formula & case & theory & remark & result \\
\hline
amorphous SiO2 with 4.1 OH per nm² & O atom (in a molecule with no bond to the surface; bonded to P; accepting 2 H bonds from O) of intact adsorbed BuPO3H2, coverage 0.69 per nm² & r2SCAN ΔSCF on r2SCAN+rVV10 geometries & its lab check passed, but had no case like this; one small patch, and a learned potential made the glass; the surface is metastable, as it has a lower form & core-level O 1s binding energy (from the vacuum level of the adsorbate-free surface, calibrated to one measured line) 537.17 eV; core-level O 1s binding-energy shift (relative to the substrate's own line) -1.03 eV; initial-state part of the O 1s shift (relative to the substrate's own line) -0.89 eV; final-state (screening) part of the O 1s shift (relative to the substrate's own line) -0.14 eV \\
hydroxylated hexagonal La2O3(0001), with 10.0 OH per nm² & surface O atom (bonded to H and 2 La, and to Hf of the adsorbate; 0.1 Å above the adsorbate-free surface's top heavy atom) beside the adsorbed product of the step O-H* + Hf(NMe2)4 → O-Hf(NMe2)3* + HNMe2, coverage 0.83 per nm² & r2SCAN ΔSCF on r2SCAN+rVV10 geometries & its lab check passed, but had no case like this; one of several forms of this termination; the surface is metastable, as it has a lower form; the product may have lower forms; a little less sure, as it converged slowly & core-level O 1s binding energy (from the vacuum level of the adsorbate-free surface, calibrated to one measured line) 534.84 eV \\
Ru(0001), with a full layer of H in fcc hollows & O atom (bonded to 3 Ru of the surface; accepting an H bond from O) of reacted O3 (split into H2O2 (with H2 from the slab, on Ru) and O (on Ru)), coverage 0.99 per nm² & r2SCAN ΔSCF on r2SCAN+rVV10 geometries & other products may be lower & core-level O 1s binding energy (from the Fermi level, calibrated to one measured line) 529.81 eV \\
Ir(111)-(2×2) with 0.25 ML of O in fcc sites & surface O atom (bonded to Ir, and to C of the adsorbate; 0.8 Å above the adsorbate-free surface's top heavy atom) beside intact adsorbed aniline, coverage 0.98 per nm² & r2SCAN ΔSCF on r2SCAN+rVV10 geometries & its lab check passed, but had no case like this; a bond of the surface opens & core-level O 1s binding energy (from the Fermi level, calibrated to one measured line) 529.67 eV \\